compound & space group & case & functional & calculated band gap [eV] \\
\hline
beta-CdUO4 & - & (010) facet, 3.5 Å thick layer & HSEsol & 3.81 \\
Nb3Si2 & P4/mbm & - & PBEsol & 0.00 \\
TaNi2Al3 & P4/mmm & (110) surface, 8.1 Å film & HSE06 & 0.00 \\
Rb3BAs2 & C2/c & (110) facet, 19.5 Å thick layer & HSE06 & 1.71 \\
FeVTa2 & P4/mmm & (110) facet, 6.5 Å thick layer & PBEsol & 0.00 \\
NiV2O6 & C2/c & (001) surface, 8.0 Å film & mBEEF & 1.89 \\
Pt2HfMgSr & I-4m2 & (100) facet, 8.7 Å thick layer & PBEsol & 0.00 \\
CdRbSbBr3Cl3 & P1 & - & LDA & 3.04 \\
MnSn2Te4 & C2/m & (100) facet, 20.3 Å thick layer & HSE06 & 0.00 \\
Ba3NF3 & P21/m & (010) surface, 8.0 Å film & r²SCAN & 1.15 \\
MAX-phase GaV2C & - & (10-10) facet, 5.0 Å thick layer & HISS & 0.00 \\
Ti2Sn & Cmcm & (001) surface, 6.6 Å film & HSE06 & 0.00 \\